DFT results

HSE06 on r2SCAN geometries predicts that an O atom (bonded to 2 In and 2 Zn; 2.67 Å from the defect) at interstitial H (charge +1; as a hydroxyl; nearest metals Ga at 2.4 Å, Zn at 2.5 Å, Zn at 2.7 Å, Zn at 2.8 Å and Ga at 3.0 Å) in amorphous form of InGaZnO4 (remark: such values missed their lab check; a learned potential made the glass) has a ¹⁷O quadrupole coupling C_Q (eQV_zz/h) of -3.04 MHz.